Simulation summary

Ba3CdO4 [Pm-3m, no. 221] was studied in DFT (PBE), where its density equals 5.988 g/cm³, its mean distance to the nearest neighbour equals 2.732 Å, its lattice constant a equals 5.464 Å, its mean distance from Ba to its 6 nearest neighbours equals 2.732 Å and its mean distance from Cd to its 6 nearest neighbours equals 2.732 Å.